N2H4(ads) → NH2NH(ads) + H(ads) on Ir(111) at a CH2CHCH2 precoverage of 2.9 nm⁻², A = 1.03 nm² by RPBE//rev-vdW-DF2 -> forward activation barrier from the adsorbed reactant 0.87 eV, coverage-induced shift of the transition-state energy from its clean-surface value, both relative to the gas phase 0.97 eV
the reaction Al(Me-amd)(C2H5)2* → Al(C2H5)2* + Me-amd* on Al-terminated Ni2Al3(10-11), Me-amd: N,N'-dimethylacetamidinate by r²SCAN+rVV10//rev-vdW-DF2 (remark: the same calculation in rev-vdW-DF2 missed its lab check) -> forward activation barrier from the adsorbed reactant 1.00 eV, E_TS − E(gas-phase reactant) -1.45 eV
the reaction RuCl2(CO)3* → RuCl(CO)3* + Cl* on Ru(0001) precovered with 7.9 O per nm², 1.02 nm² cell by RPBE//rev-vdW-DF2 (remark: the barrier may be too high, as the path starts above the reactants' lowest state) -> forward activation barrier from the adsorbed reactant 0.54 eV, E_TS − E(gas-phase reactant) 0.20 eV, coverage-induced shift of the transition-state energy from its clean-surface value, both relative to the gas phase 2.88 eV
bond-breaking step MoOF4* → MoOF3* + F* on hydrogen-precovered molybdenum (110), 10.7 H nm⁻², A = 1.12 nm² by rev-vdW-DF2 (remark: this method missed its lab check on clean surfaces' barriers; the saddle is mainly another motion than the bond's breaking) -> forward activation barrier from the adsorbed reactant 0.42 eV, E_TS − E(gas-phase reactant) -2.54 eV, coverage-induced shift of the transition-state energy from its clean-surface value, both relative to the gas phase 0.89 eV
the reaction Rh(C2H4)2(acac)* → Rh(C2H4)(acac)* + C2H4* on Rh(111) precovered with 11.4 Al per nm², 1.57 nm² cell, acac: acetylacetonate by RPBE//rev-vdW-DF2 (remark: the surface itself rearranges; it may split as it lands; the layer has a lower arrangement that the search missed; the barrier may be far too high, as the path may not begin at the reactant's lowest pose; the search may have missed a lower arrangement of the layer) -> forward activation barrier from the adsorbed reactant 0.99 eV
the reaction ScI3* → ScI2* + I* on Al/Sc-terminated Al3Sc(111) precovered with 8.6 CH3 per nm², 1.16 nm² cell by optB88-vdW//rev-vdW-DF2 (remark: the same calculation in rev-vdW-DF2 missed its lab check on clean surfaces' barriers) -> forward activation barrier from the adsorbed reactant 1.78 eV, E_TS − E(gas-phase reactant) 0.07 eV
reaction Al(CH3CH(CH2)CH3)(dmap)* → Al(dmap)* + CH3CH(CH2)CH3* on Al-terminated NiAl(100), dmap: 1-dimethylamino-2-propoxide by rev-vdW-DF2 (remark: this method missed its lab check; the saddle has no imaginary mode on a rigid slab) -> forward activation barrier from the adsorbed reactant 0.56 eV
the reaction CCHCHC* → CHCHC* + C* on Si-terminated hexagonal MoSi2(10-11) by optB88-vdW//rev-vdW-DF2 (remark: the same calculation in rev-vdW-DF2 missed its lab check) -> forward activation barrier from the adsorbed reactant 1.51 eV
reaction AlH2(iPr-amd)* → AlH2* + iPr-amd* on Al/Cu-terminated θ-CuAl2(101), iPr-amd: N,N'-diisopropylacetamidinate by optB88-vdW//rev-vdW-DF2 (remark: the same calculation in rev-vdW-DF2 missed its lab check) -> forward activation barrier from the adsorbed reactant 0.98 eV, E_TS − E(gas-phase reactant) -0.40 eV
reaction SiH3N(CH3)2* → N(CH3)2* + SiH3* on Si-terminated PtSi(011) (axes b < a < c) precovered with 3.8 PF3 per nm², A = 1.58 nm² by r²SCAN+rVV10//rev-vdW-DF2 (remark: the same calculation in rev-vdW-DF2 missed its lab check on clean surfaces' barriers; the layer rearranges into a lower form than its reference; the barrier may be far too high, as the path may not begin at the reactant's lowest pose; counts from the reactant's rearranged layer; the top may be too high, as its layer is in a higher form than the reactant's) -> forward activation barrier from the adsorbed reactant 1.07 eV
CC(O)CHC(C)O* → CCCHC(C)O* + O*, Al/Cu-terminated η2-CuAl(001), axes b < c < a by r²SCAN+rVV10//rev-vdW-DF2 (remark: the same calculation in rev-vdW-DF2 missed its lab check; the surface itself rearranges) -> forward activation barrier from the adsorbed reactant 1.09 eV
cleavage of CH2OH* into CHOH* + H* on a D0₂₃ ZrAl3(110) slab terminated by Al by r²SCAN+rVV10//rev-vdW-DF2 (remark: the same calculation in rev-vdW-DF2 missed its lab check) -> forward activation barrier from the adsorbed reactant 1.53 eV
reaction SiH3CH3* → CH3* + SiH3* on Si-terminated C54-TiSi2(111) precovered with 17.6 Ti per nm², A = 1.36 nm² by RPBE//rev-vdW-DF2 (remark: the program warned about an electronic state; an adsorbed state may be short-lived; it may split as it lands; the barrier may be far too high, as the path may not begin at the reactant's lowest pose; the path may rise further; only an estimate, as no saddle converged; further bonds break past the saddle) -> forward activation barrier from the adsorbed reactant 1.45 eV
AlCp(CH3CH(CH2)CH3)2(ad) → Al(CH3CH(CH2)CH3)2(ad) + Cp(ad) on CoAl(110) (Al/Co-terminated) by optB88-vdW//rev-vdW-DF2 (remark: the same calculation in rev-vdW-DF2 missed its lab check; an adsorbate's ring lies on the surface, and has nearly left its metal; the barrier may be too low, as DFT didn't follow the whole path) -> forward activation barrier from the adsorbed reactant 0.53 eV
the reaction BH2OC(CH3)(CHC(CH3)(O))* → BHOC(CH3)(CHC(CH3)(O))* + H* on Ni(111) by optB88-vdW//rev-vdW-DF2 (remark: the same calculation in rev-vdW-DF2 missed its lab check; a lower, chelated state may have been missed) -> forward activation barrier from the adsorbed reactant 0.07 eV
cleavage of Si3H8* into SiH3SiHSiH3* + H* on a CoSi2(111) slab terminated by Si and pre-covered by 1.3 diisopropylacetamidinate per nm², 1.49 nm² cell, iPr-amd: N,N'-diisopropylacetamidinate by rev-vdW-DF2 (remark: this method missed its lab check on clean surfaces' barriers) -> forward activation barrier from the adsorbed reactant 0.65 eV, E_TS − E(gas-phase reactant) 0.26 eV